HSE06 on r2SCAN+rVV10 geometries run on 4H hexagonal KTaO3, stress-free (remark: not checked against measurements; the 4H hexagonal cell's phonons weren't tested) finished: energy relative to perovskite = 490.8 meV per formula unit
r2SCAN+rVV10 run on ilmenite polymorph of GdAlO3, at zero stress (remark: not checked against measurements; the ilmenite-type cell's phonons weren't tested) finished: energy relative to perovskite = 1170.4 meV per formula unit
GGA-PBEsol run on CaZrO3 (hexagonal, 4H polytype), at zero stress (remark: not checked against measurements; the 4H hexagonal cell's phonons weren't tested) finished: energy relative to perovskite = 498.1 meV per formula unit
DFT-LDA run on NdAlO3 (hexagonal, 4H polytype), at zero stress (remark: not checked against measurements; the 4H hexagonal cell's phonons weren't tested) finished: energy relative to perovskite = 518.1 meV per formula unit
r2SCAN+rVV10 run on ilmenite polymorph of BaSnO3, at zero stress (remark: not checked against measurements; the ilmenite-type cell's phonons weren't tested) finished: energy relative to perovskite = 663.8 meV per formula unit
GGA-PBEsol run on LaYbO3 (hexagonal, 4H polytype), at zero stress (remark: not checked against measurements; the 4H hexagonal cell is probably only metastable; the 4H hexagonal cell's phonons weren't tested) finished: energy relative to perovskite = 592.0 meV per formula unit
GGA-PBEsol run on NaNbO3 (hexagonal, 4H polytype), at zero stress (remark: not checked against measurements; functionals give different forms of the 4H hexagonal cell; the 4H hexagonal cell's phonons weren't tested) finished: energy relative to perovskite = 492.6 meV per formula unit
HSE06 on r2SCAN+rVV10 geometries run on LaErO3 (hexagonal, 4H polytype), at zero stress (remark: not checked against measurements; the 4H hexagonal cell is probably only metastable; the 4H hexagonal cell is partly reconstructed; the 4H hexagonal cell's phonons weren't tested) finished: energy relative to perovskite = 386.1 meV per formula unit
r2SCAN+rVV10 run on 4H hexagonal RbTaO3, stress-free (remark: not checked against measurements; the 4H hexagonal cell's phonons weren't tested) finished: energy relative to perovskite = 321.9 meV per formula unit
DFT-LDA run on KNbO3 (hexagonal, 4H polytype), at zero stress (remark: not checked against measurements; the 4H hexagonal cell's phonons weren't tested) finished: energy relative to perovskite = 590.2 meV per formula unit
DFT-LDA run on CaHfO3 (hexagonal, 4H polytype), at zero stress (remark: not checked against measurements; the 4H hexagonal cell's phonons weren't tested) finished: energy relative to perovskite = 605.1 meV per formula unit
HSE06 on r2SCAN+rVV10 geometries run on 4H hexagonal PbHfO3, stress-free (remark: not checked against measurements; the 4H hexagonal cell's phonons weren't tested) finished: energy relative to perovskite = 302.6 meV per formula unit
DFT-LDA run on ilmenite polymorph of CdHfO3, at zero stress (remark: not checked against measurements; the ilmenite-type cell's phonons weren't tested) finished: energy relative to perovskite = 31.2 meV per formula unit
r2SCAN+rVV10 run on SrZrO3 (hexagonal, 4H polytype), at zero stress (remark: not checked against measurements; the 4H hexagonal cell's phonons weren't tested) finished: energy relative to perovskite = 706.4 meV per formula unit
r2SCAN+rVV10 run on defect-pyrochlore PbSnO3, stress-free (remark: not checked against measurements; the defect-pyrochlore cell's phonons weren't tested) finished: energy relative to perovskite = 353.3 meV per formula unit
DFT-LDA run on CdSnO3 crystallized as a defect pyrochlore, at zero stress (remark: not checked against measurements; the defect-pyrochlore cell's phonons weren't tested) finished: energy relative to perovskite = 1155.7 meV per formula unit
DFT-LDA run on DyAlO3 (hexagonal, 4H polytype), at zero stress (remark: not checked against measurements; the 4H hexagonal cell's phonons weren't tested) finished: energy relative to perovskite = 637.4 meV per formula unit
GGA-PBEsol run on 4H hexagonal LaGaO3, stress-free (remark: not checked against measurements; the 4H hexagonal cell's phonons weren't tested) finished: energy relative to perovskite = 406.1 meV per formula unit
GGA-PBEsol run on defect-pyrochlore SrHfO3, stress-free (remark: not checked against measurements; the defect-pyrochlore cell's phonons weren't tested) finished: energy relative to perovskite = 1578.2 meV per formula unit
HSE06 on r2SCAN+rVV10 geometries run on ilmenite polymorph of PrAlO3, at zero stress (remark: not checked against measurements; the ilmenite-type cell's phonons weren't tested) finished: energy relative to perovskite = 1356.6 meV per formula unit
DFT-LDA run on ilmenite-type PbZrO3, stress-free (remark: not checked against measurements; the ilmenite-type cell's phonons weren't tested) finished: energy relative to perovskite = 282.0 meV per formula unit
GGA-PBEsol run on CdZrO3 crystallized as a defect pyrochlore, at zero stress (remark: not checked against measurements; the defect-pyrochlore cell is probably only metastable; the defect-pyrochlore cell's phonons weren't tested) finished: energy relative to perovskite = 1762.8 meV per formula unit
r2SCAN+rVV10 run on 4H hexagonal NdGaO3, stress-free (remark: not checked against measurements; the 4H hexagonal cell's phonons weren't tested) finished: energy relative to perovskite = 542.5 meV per formula unit
DFT-LDA run on defect-pyrochlore NaTaO3, stress-free (remark: not checked against measurements; the defect-pyrochlore cell's phonons weren't tested) finished: energy relative to perovskite = 621.1 meV per formula unit